Calculated properties

At the r²SCAN+rVV10 level, monoclinic FeNbTe$_{3}$ (space group P2$_{1}$/m, No. 11) (remark: without LO-TO splitting) shows a highest-frequency Γ mode without LO–TO splitting of 271 cm^-1.